Computed values

At the r2SCAN level, LiAc2TcO6 (P21/c) shows an EFG Vzz (Tc) of -11.1 ×10²¹ V/m², a (Vxx − Vyy)/Vzz at the Tc site of 0.11, a magnitude of CQ(Tc) of 34.7 MHz and a position of the highest-frequency peak in the technetium NQR spectrum of 5.78 MHz.
At the r²SCAN+rVV10 level, C18H18FNO (P-1) shows an EFG Vzz (O) of -18.3 ×10²¹ V/m², a (Vxx − Vyy)/Vzz at the O site of 0.96, a magnitude of CQ(O) of 11.3 MHz, a position of the highest-frequency peak in the oxygen NQR spectrum of 3.01 MHz, an EFG Vzz (N) of -10.2 ×10²¹ V/m² and a (Vxx − Vyy)/Vzz at the N site of 0.14.
According to r2SCAN, LaRhZnSi2 (I-4m2) has an EFG Vzz (Zn) of -0.71 ×10²¹ V/m², a (Vxx − Vyy)/Vzz at the Zn site of 0.00, a magnitude of CQ(Zn) of 2.11 MHz, a position of the highest-frequency peak in the zinc NQR spectrum of 0.633 MHz, an EFG Vzz (Si) of 1.97 ×10²¹ V/m² and a (Vxx − Vyy)/Vzz at the Si site of 0.85.
According to r²SCAN+rVV10, PdTe₂Se₂ (C2/m) has an EFG Vzz (Te) of 40.8 ×10²¹ V/m², a (Vxx − Vyy)/Vzz at the Te site of 0.61, an EFG Vzz (Se) of 33.1 ×10²¹ V/m² and a (Vxx − Vyy)/Vzz at the Se site of 0.91.
According to r²SCAN+rVV10, Cs₅CuP₂ (P6₃/mmc) has an EFG Vzz (Cu) of -10.4 ×10²¹ V/m², a (Vxx − Vyy)/Vzz at the Cu site of 0.00, a magnitude of CQ(Cu) of 55.4 MHz, a position of the highest-frequency peak in the copper NQR spectrum of 27.7 MHz, an EFG Vzz (P) of -0.28 ×10²¹ V/m² and a (Vxx − Vyy)/Vzz at the P site of 0.00.
At the r²SCAN+rVV10 level, Cs₂Ca₃Cl₈ (C2/m) shows an EFG Vzz (Cs) of -7.13 ×10²¹ V/m², a (Vxx − Vyy)/Vzz at the Cs site of 0.30, a magnitude of CQ(Cs) of 0.591 MHz and a position of the highest-frequency peak in the cesium NQR spectrum of 0.126 MHz.
At the r2SCAN level, La₂Pd₃Ag₆ (P6̄2m) shows an EFG Vzz (La) of 0.80 ×10²¹ V/m², a (Vxx − Vyy)/Vzz at the La site of 0.00, a magnitude of CQ(La) of 3.98 MHz, a position of the highest-frequency peak in the lanthanum NQR spectrum of 0.854 MHz, an EFG Vzz (Pd) of -12.0 ×10²¹ V/m² and a (Vxx − Vyy)/Vzz at the Pd site of 0.35.
At the r2SCAN level, Ni₅AlSi (P4/mmm) shows an EFG Vzz (Al) of -0.51 ×10²¹ V/m², a (Vxx − Vyy)/Vzz at the Al site of 0.00, a magnitude of CQ(Al) of 1.81 MHz, a position of the highest-frequency peak in the aluminum NQR spectrum of 0.542 MHz, an EFG Vzz (Si) of 0.57 ×10²¹ V/m² and a (Vxx − Vyy)/Vzz at the Si site of 0.00.
At the r²SCAN+rVV10 level, Ba2ZnBiP (P21/m) shows an EFG Vzz (Zn) of 11.5 ×10²¹ V/m², a (Vxx − Vyy)/Vzz at the Zn site of 0.69, a magnitude of CQ(Zn) of 33.8 MHz, a position of the highest-frequency peak in the zinc NQR spectrum of 9.41 MHz, an EFG Vzz (Bi) of 24.7 ×10²¹ V/m² and a (Vxx − Vyy)/Vzz at the Bi site of 0.97.
At the r2SCAN level, Ce2NiPdGe4 (Amm2) shows an EFG Vzz (Ni) of -1.50 ×10²¹ V/m², a (Vxx − Vyy)/Vzz at the Ni site of 0.52, a magnitude of CQ(Ni) of 5.86 MHz, a position of the highest-frequency peak in the nickel NQR spectrum of 3.06 MHz, an EFG Vzz (Pd) of -2.15 ×10²¹ V/m² and a (Vxx − Vyy)/Vzz at the Pd site of 0.20.
According to r²SCAN+rVV10, CsSm₂AgS₄ (Cmcm) has an EFG Vzz (Cs) of -3.22 ×10²¹ V/m², a (Vxx − Vyy)/Vzz at the Cs site of 0.30, a magnitude of CQ(Cs) of 0.267 MHz, a position of the highest-frequency peak in the cesium NQR spectrum of 0.057 MHz, an EFG Vzz (Ag) of -4.53 ×10²¹ V/m² and a (Vxx − Vyy)/Vzz at the Ag site of 0.21.
At the r2SCAN level, YRh₄Bi (F4̄3m) shows an EFG Vzz (Y) of 0.00 ×10²¹ V/m², an EFG Vzz (Rh) of -4.50 ×10²¹ V/m², a (Vxx − Vyy)/Vzz at the Rh site of 0.00 and an EFG Vzz (Bi) of 0.00 ×10²¹ V/m².
At the r²SCAN+rVV10 level, C₂₂H₁₈CuN₁₀O₁₄S₄ (P1̄) shows an EFG Vzz (Cu) of -8.80 ×10²¹ V/m², a (Vxx − Vyy)/Vzz at the Cu site of 0.25, a magnitude of CQ(Cu) of 46.8 MHz and a position of the highest-frequency peak in the copper NQR spectrum of 23.7 MHz.
At the r2SCAN level, Sr₈Ag₂Au (C2/m) shows an EFG Vzz (Ag) of -3.82 ×10²¹ V/m² and a (Vxx − Vyy)/Vzz at the Ag site of 0.21.
According to r²SCAN+rVV10, Cs₃RbNp₂Te₆ (C2/m) has an EFG Vzz (Rb) of 4.11 ×10²¹ V/m², a (Vxx − Vyy)/Vzz at the Rb site of 0.84, a magnitude of CQ(Rb) of 13.3 MHz and a position of the highest-frequency peak in the rubidium NQR spectrum of 7.37 MHz.
According to r2SCAN, Ca₂MgMoO₆ (C2/m) has an EFG Vzz (Ca) of -2.58 ×10²¹ V/m², a (Vxx − Vyy)/Vzz at the Ca site of 0.47, a magnitude of CQ(Ca) of 2.55 MHz, a position of the highest-frequency peak in the calcium NQR spectrum of 0.534 MHz, an EFG Vzz (Mg) of -0.43 ×10²¹ V/m² and a (Vxx − Vyy)/Vzz at the Mg site of 0.91.